Within PBEsol, a neutral S vacancy (site 3 of 6) in MgCd2S3 [Cm] (36-atom cell, from the pure elements) is found to have a formation energy E_f of 2.89 eV.
A neutral Pd-site vacancy (site 2 of 3) in Ge3InLa2Pd4 [#115] (30-atom host supercell, chemical potentials taken from the elemental phases) was studied in SevenNet-l3i5 (machine-learned potential), where its formation energy E_f equals 1.52 eV.